Computed values

According to ωB97M-V//ωB97X-D3(BJ), the gas-phase dissociation MgCp2(OH2) → MgCp(OH2) + Cp (remark: not checked against measurements) has a D_0 of 3.51 eV.
According to ωB97M-V//ωB97X-D3(BJ), the dissociation of gaseous Cr(CO)4(N2) into Cr(CO)3(N2) and CO (remark: not checked against measurements) has a D_0 of 1.49 eV.
According to r2SCAN-D4//ωB97X-D3(BJ), the gas-phase dissociation MnCp(CO)2(PF3) → MnCp(CO)(PF3) + CO (remark: not checked against measurements; the double hybrid and the other functionals disagree; a ground state's spin is unsure) has a D_0 of 2.57 eV.
According to B2GP-PLYP-D3(BJ)//ωB97X-D3(BJ), the gas-phase dissociation Cu(nacnac)(NCMe) → Cu(nacnac) + MeCN (NCMe: acetonitrile, nacnac: N,N'-dimethyl-2,4-pentanediiminato) (remark: not checked against measurements) has a D_0 of 1.05 eV.
According to r2SCAN-D4//ωB97X-D3(BJ), the gas-phase dissociation TeMePh → TePh + CH3 (remark: not checked against measurements) has a D_0 of 1.97 eV.
According to B2GP-PLYP-D3(BJ)//ωB97X-D3(BJ), the gas-phase dissociation CrO2H(NMe2) → CrO2(NMe2) + H (remark: not checked against measurements; the double hybrid and the other functionals disagree; spin-contaminated) has a D_0 of 4.06 eV.
According to r2SCAN-D4//ωB97X-D3(BJ), the gas-phase dissociation Ti(MeCp)H3 → Ti(MeCp)H2 + H (remark: not checked against measurements) has a D_0 of 2.52 eV.
At the r2SCAN-D4//ωB97X-D3(BJ) level, the gas-phase dissociation W(CO)4(NMe3) → W(CO)3(NMe3) + CO (remark: not checked against measurements) shows a D_0 of 2.01 eV.
According to B2GP-PLYP-D3(BJ)//ωB97X-D3(BJ), the gas-phase dissociation Mn(SiH3)(CO)5 → Mn(CO)5 + SiH3 (remark: not checked against measurements) has a D_0 of 2.64 eV.
According to CCSD(T)//ωB97X-D3(BJ), the gas-phase dissociation AlMe2(CH2SiMe3) → AlMe2 + CH2SiMe3 (remark: not checked against measurements) has a D_0 of 3.62 eV.
At the CCSD(T)//ωB97X-D3(BJ) level, the gas-phase dissociation HfF4(OH2) → HfF3(OH2) + F (remark: not checked against measurements) shows a D_0 of 7.00 eV.
At the B2GP-PLYP-D3(BJ)//ωB97X-D3(BJ) level, the gas-phase dissociation MnCp(CO)(NCMe) → MnCp(CO) + MeCN (NCMe: acetonitrile) (remark: not checked against measurements; a ground state's spin is unsure; spin-contaminated) shows a D_0 of 0.63 eV.
According to CCSD(T)//ωB97X-D3(BJ), the gas-phase dissociation AsCl2(NEt2) → AsCl2 + NEt2 (remark: not checked against measurements) has a D_0 of 2.63 eV.
At the PBE0-D3(BJ)//ωB97X-D3(BJ) level, the gas-phase dissociation BMe3(thf) → BMe3 + THF (thf: tetrahydrofuran) (remark: not checked against measurements) shows a D_0 of 0.25 eV.